wurtzite GaN, H_i–In_Ga center, ground-state configuration in each charge state by DD-r2SCAN (remark: not checked against measurements) → algebraically smallest eigenvalue of Pij, the elastic dipole tensor, in the +1 charge state with EF at the valence-band edge (positive if the crystal expands) 10.5 eV, elastic dipole tensor, middle principal component, q = +1, EF at VBM, positive if the defect expands the lattice 13.8 eV, most positive principal value of the elastic dipole tensor for charge state +1, Fermi level pinned at the VBM (positive for an expansive defect) 16.5 eV